SnSi2Ge [P3m1] was studied in r2SCAN, where its maximum phonon frequency at Γ (simulation cell) equals 386.8 cm^-1 and its ΔH_mix relative to SnSi3 (P3m1) and SnGe3 (P3m1) equals 16.53 meV per atom. A neutral Al vacancy (site 2 of 2) in GaAl3O6 [R-3] (40-atom cell, from the pure elements) was studied in MACE-MPA-0 (machine-learned potential), where its ΔE_f equals 11.16 eV. Within LDA, the (010) surface of beta-Ga2Se3 [Cc] (17.5 Å film) (remark: doubtful: it includes the strain energy of another functional's geometry) is found to have an E_surf of 0.51 J m-2. Within PBEsol, the (110) facet of WP2 [C2/m] (8.7 Å thick film) is found to have a density of states within about 0.2 eV of the Fermi energy of 0.481 states/eV per atom.